Simulation summary

## low-density a-InGaZnO4 (ρ = 5.24 g/cm³), O atom (neighbours Ga at 1.84 Å (which has 3 O), Zn at 1.99 Å (4 O), In at 2.06 Å (6 O); 3.07 Å from the defect) at an O vacancy holding one H (charge 0; as H on metal; the missing O was bonded to 1 Ga and 2 Zn; nearest metals Ga at 1.8 Å, Zn at 1.9 Å, Zn at 2.1 Å, Zn at 2.8 Å and Zn at 3.8 Å)
r2SCAN results
remark: not checked against measurements; a learned potential made the glass; it may ionize in a larger cell; this form is never the stable one in HSE06
isotropic ¹⁷O hyperfine coupling: -64.0 MHz
principal ¹⁷O hyperfine value (smallest in size): -45.0 MHz
principal ¹⁷O hyperfine value (middle in size): -45.0 MHz
principal ¹⁷O hyperfine value (largest in size): -102 MHz